Simulation summary

1. SrTiNb2N5 (P21/m): r²SCAN calculated density 5.46 g/cm^3, formation energy ΔEcp relative to the most competing phases -25 meV per atom, DOS at the Fermi level 0.11 per eV per atom
2. GdZrO4 (Pbam): r²SCAN calculated density 7.35 g/cm^3, formation energy ΔEcp relative to the most competing phases 17 meV per atom, atomisation energy per atom 6.95 eV/atom